First-principles data

The (001) surface plane of Ag (space group Fm-3m) (8.2 Å thick) was studied in SCC-DFTB (tight binding), where its surface energy γ equals 1.2 J m-2. In experiments on Ag (Fm-3m), the mean surface energy is 1.12 J/m² (at the melting point).